{"formula": "baddeleyite-type hafnium(IV) oxide", "case": "Au interstitial (Au_i), total magnetic moment 1 μB for q = 0 and 0 μB for q = -1", "xc": "HISS", "remark": "one charge is never the lowest (negative U); one vibration describes it poorly; the host also self-traps holes; such values missed their lab check", "PL FWHM (0 K, hole capture, initial charge -1) [eV]": 0.41}
{"formula": "diamond cubic Si", "sg": "Fd-3m", "case": "Al on Si's site next to Au on Si's site, net spin 1 μB at charge -1 and 0 μB at charge -2", "xc": "HSE06", "remark": "such values missed their lab check", "PL FWHM (0 K, hole capture, initial charge -2) [eV]": 0.10}
{"formula": "hafnium zirconate (HfZrO4)", "sg": "Pc", "case": "Mn replacing Hf (Mn_Hf), total magnetic moment 3 μB for q = 0 and 4 μB for q = -1", "xc": "DD-r2SCAN", "remark": "the host also self-traps holes; such values missed their lab check", "PL FWHM (0 K, hole capture, initial charge -1) [eV]": 0.50}
{"formula": "zinc-blende SiGe", "case": "W interstitial (W_i), ordered alloy, total magnetic moment 1 μB for q = +1 and 0 μB for q = 0", "xc": "HSE06", "remark": "such values missed their lab check", "emission FWHM at 0 K for electron capture in charge state +1 [eV]": 0.09, "PL FWHM (0 K, hole capture, initial charge 0) [eV]": 0.10}
{"formula": "alpha-quartz silicon(IV) oxide", "case": "Pt replacing Si (Pt_Si), total magnetic moment 1 μB for q = +1 and 2 μB for q = 0", "xc": "DD-r2SCAN", "remark": "the spin is unsure; such values missed their lab check", "emission FWHM at 0 K for electron capture in charge state +1 [eV]": 0.61, "PL FWHM (0 K, hole capture, initial charge 0) [eV]": 0.56}
{"formula": "sapphire (aluminum(III) oxide)", "case": "Rh interstitial (Rh_i), total magnetic moment 2 μB for q = +1 and 1 μB for q = 0", "xc": "r2SCAN", "remark": "such values missed their lab check", "PL FWHM (0 K, hole capture, initial charge 0) [eV]": 0.64}
{"formula": "cubic diamond (carbon)", "case": "monovacancy (Va_C), total magnetic moment 1 μB for q = +1 and 0 μB for q = 0", "xc": "HSE06", "remark": "the spin is unsure; may be a broken-symmetry spin state; such values missed their lab check", "emission FWHM at 0 K for electron capture in charge state +1 [eV]": 0.24, "PL FWHM (0 K, hole capture, initial charge 0) [eV]": 0.24}
{"formula": "4H-carborundum", "sg": "P6_3mc", "case": "Re replacing Si (Re_Si), hexagonal Si site, spin moment 1 μB in charge state 0 and 0 μB in charge state -1", "xc": "r2SCAN", "remark": "such values missed their lab check", "PL FWHM (0 K, hole capture, initial charge -1) [eV]": 0.30}
{"formula": "wurtzite gallium mononitride", "sg": "P6_3mc", "case": "Si-vacancy pair (Si_Ga–Va_N), total spin moment of 1 μB in the +3 charge state and 0 μB in the +2 charge state, with a metastable structure in the +3 charge state", "xc": "DD-r2SCAN", "remark": "one charge is never the lowest (negative U); the pair isn't bound at some charges; such values missed their lab check", "emission FWHM at 0 K for electron capture in charge state +3 [eV]": 0.44}
{"formula": "β-trisilicon tetranitride", "case": "Zr replacing Si (Zr_Si), total magnetic moment 1 μB for q = -1 and 0 μB for q = -2", "xc": "r2SCAN", "remark": "such values missed their lab check", "PL FWHM (0 K, hole capture, initial charge -2) [eV]": 0.72}
{"formula": "rutile titanium(IV) oxide", "case": "Ag replacing Ti (Ag_Ti), total magnetic moment 1 μB for q = -2 and 0 μB for q = -3", "xc": "DD-r2SCAN", "remark": "depends on the cell's size; the host also self-traps holes; such values missed their lab check", "PL FWHM (0 K, hole capture, initial charge -3) [eV]": 0.45}
{"formula": "β-gallium sesquioxide", "case": "vacancy-H pair (Va_O–H_i), O site with Ga coordination number 3 and average bond distance 1.91 Å, supercell moment 1 μB for charge +2, 0 μB for charge +1, metastable atomic arrangement for charge +1", "xc": "HISS", "remark": "one charge is never the lowest (negative U); the pair isn't bound at some charges; the host also self-traps holes; such values missed their lab check", "PL FWHM (0 K, hole capture, initial charge +1) [eV]": 0.54}
{"formula": "germanium-I", "case": "vacancy-F pair (Va_Ge–F_i), total magnetic moment 1 μB for q = 0 and 2 μB for q = -1", "xc": "DD-r2SCAN", "remark": "the spin is unsure; such values missed their lab check", "emission FWHM at 0 K for electron capture in charge state 0 [eV]": 0.07, "PL FWHM (0 K, hole capture, initial charge -1) [eV]": 0.05}
{"formula": "wurtzite AlN", "sg": "P63mc", "case": "interstitial H, net spin 1 μB at charge 0 and 0 μB at charge -1", "xc": "r2SCAN", "remark": "one charge is never the lowest (negative U); such values missed their lab check", "emission FWHM at 0 K for electron capture in charge state 0 [eV]": 0.73, "PL FWHM (0 K, hole capture, initial charge -1) [eV]": 0.59}
{"formula": "zinc-blende GaAs", "sg": "F-43m", "case": "Hf on Ga's site, net spin 0 μB at charge +1 and 1 μB at charge 0", "xc": "DD-r2SCAN", "remark": "such values missed their lab check", "PL FWHM (0 K, hole capture, initial charge 0) [eV]": 0.10}
{"formula": "monoclinic ZrO2", "sg": "P21/c", "case": "Rh on Zr's site, net spin 1 μB at charge 0 and 0 μB at charge -1", "xc": "DD-r2SCAN", "remark": "the host also self-traps holes; such values missed their lab check", "PL FWHM (0 K, hole capture, initial charge -1) [eV]": 0.50}
{"formula": "CuAu-I ordered GaInAs2", "case": "Pt replacing Ga (Pt_Ga), total magnetic moment 0 μB for q = +1 and 1 μB for q = 0", "xc": "DD-r2SCAN", "remark": "the spin is unsure; such values missed their lab check", "emission FWHM at 0 K for electron capture in charge state +1 [eV]": 0.09, "PL FWHM (0 K, hole capture, initial charge 0) [eV]": 0.08}
{"formula": "InGaZnO4", "sg": "P2/m", "case": "S on O's site, with its cations ordered, on the O site with 1 Ga + 3 In neighbours at a mean 2.15 Å, net spin 1 μB at charge +5 and 0 μB at charge +4, in a metastable form at charge +4", "xc": "DD-r2SCAN", "remark": "it has rearranged away from the named sites; one charge is never the lowest (negative U); an unsure charge correction; such values missed their lab check", "emission FWHM at 0 K for electron capture in charge state +5 [eV]": 0.66}
{"formula": "hexagonal lanthanum sesquioxide", "case": "vacant O site (Va_O), O site, CN = 6 (La), d_avg = 2.73 Å, M = 0 μB (q = 0), 1 μB (q = -1)", "xc": "HSE06", "remark": "one charge is never the lowest (negative U); the host also self-traps holes; such values missed their lab check", "PL FWHM (0 K, hole capture, initial charge -1) [eV]": 0.47}
{"formula": "zinc-blende GaP", "sg": "F-43m", "case": "Tc on Ga's site, net spin 0 μB at charge 0 and 1 μB at charge -1", "xc": "HSE06", "remark": "such values missed their lab check", "emission FWHM at 0 K for electron capture in charge state 0 [eV]": 0.14, "PL FWHM (0 K, hole capture, initial charge -1) [eV]": 0.15}